Ga5P3As2 (C2)
functional: PBEsol
min. optical phonon freq. at Γ (imag. as negative): 96.71 1/cm

Nb4Ti2Mo3 intermetallic (P-3m1)
functional: PBEsol
min. optical phonon freq. at Γ (imag. as negative): 105.3 1/cm
phonon contribution to the basal-plane electrical resistivity at 300 K: 33.93 micro-ohm cm
phonon resistivity ρ_ph parallel to c at T = 300 K: 32.49 micro-ohm cm
electron-phonon coupling constant λ: 0.842
electron MFP at 300 K: 2.559 nm

Heusler LuPd2Sn, +2.25% shear strain between [001] and [110]
functional: HSE06
min. optical phonon freq. at Γ (imag. as negative): 64.58 1/cm

HgNi intermetallic (Pm-3m), -1.5% biaxial strain in the (001) plane
functional: HISS
min. optical phonon freq. at Γ (imag. as negative): 181.4 1/cm

ZnNi2Si2 (zinc nickel silicide) (I4/mmm)
functional: PET-OMat-S (machine-learned potential)
min. optical phonon freq. at Γ (imag. as negative): -38.94 1/cm

In3Al2P2Sb3 (R3m)
functional: HSE06
min. optical phonon freq. at Γ (imag. as negative): 29.12 1/cm

NbOCl2Br (C2/m)
functional: rVV10
min. optical phonon freq. at Γ (imag. as negative): -111.2 1/cm

kesterite Cu2ZnGeTe4, -1.5% biaxial strain in the (001) plane
functional: LDA
min. optical phonon freq. at Γ (imag. as negative): 54.46 1/cm